Computed values

1. NiCoSi4 (P4/mmm, No. 123): GFN1-xTB (tight binding) ΔH_mix relative to CoSi2 (Fm-3m) and NiSi2 (Fm-3m) -9.236 meV per atom